Simulation summary

| Compound | Symmetry | Theory | Result |
|---|---|---|---|
| tetragonal BaCuIn3 | #107 | r²SCAN | imaginary dielectric function ε2 (interband only) at 0.5 eV 31; imaginary dielectric function ε2 (interband only) at 0.75 eV 23; imaginary dielectric function ε2 (interband only) at 1 eV 23; imaginary dielectric function ε2 (interband only) at 1.25 eV 23; imaginary dielectric function ε2 (interband only) at 1.5 eV 23; imaginary dielectric function ε2 (interband only) at 2 eV 15 |
| monoclinic BaLaAu2 | #11 | r²SCAN | imaginary dielectric function ε2 (interband only) at 3 eV 6.4; imaginary dielectric function ε2 (interband only) at 5 eV 6.7 |
| Mg8Rh4B | Fd-3m | r²SCAN | imaginary dielectric function ε2 (interband only) at 0.5 eV 89; imaginary dielectric function ε2 (interband only) at 0.75 eV 54; imaginary dielectric function ε2 (interband only) at 1 eV 24; imaginary dielectric function ε2 (interband only) at 1.25 eV 18; imaginary dielectric function ε2 (interband only) at 1.5 eV 21; imaginary dielectric function ε2 (interband only) at 2 eV 17 |
| monoclinic NiAuBi4 | #15 | r2SCAN+rVV10 | imaginary dielectric function ε2 (interband only) at 3 eV 19; imaginary dielectric function ε2 (interband only) at 5 eV 6.6 |